- hydroxylated α-cristobalite SiO<sub>2</sub>(101) (single silanols, 4.9 OH/nm²), band of the O-H stretch of OH bonded to Hf (the 3rd highest in wavenumber of 3 such; one mode per cell) at the reacting site before the step Hf-O-H* + Hf(NMe2)4 → Hf-O-Hf(NMe2)3* + HNMe2 (earlier: HfCl4 binds at O-H and loses Cl as HCl, then H2O replaces the grafted group's Cl with OH, releasing HCl (three times)), 1.6 nm² surface cell: r2SCAN+rVV10 (remark: not checked against measurements) infrared intensity per cell for polarization perpendicular to the surface 20 km/mol
- elementary step AlH(acac)* → AlH* + acac* over the Pt(111) slab, acac: acetylacetonate: rev-vdW-DF2 (remark: this method puts whole depositions too far uphill; a pose with a barely broken bond is lower) reaction energy with each species adsorbed separately 1.17 eV
- the reaction CHCHCHCHC* → CHCHCHC* + CH* on Al/Cu-terminated η2-CuAl(001) (axes b < c < a): rev-vdW-DF2 (remark: not checked against measurements) reaction energy with each species adsorbed separately 0.42 eV
- [Ge(C<sub>2</sub>H<sub>4</sub>NO<sub>2</sub>)<sub>2</sub>(OH)<sub>4</sub>]2− in water, octahedral, singlet, ligand bound by 2 amine N; ligand, in any protonation state: glycinate: B3LYP-D4/C-PCM with no outer waters oxygen–hydrogen bond length for the most positive hydrogen 0.967 Å, vibrational ZPE 511.0 kJ mol⁻¹, co-ordination number of the germanium centre 6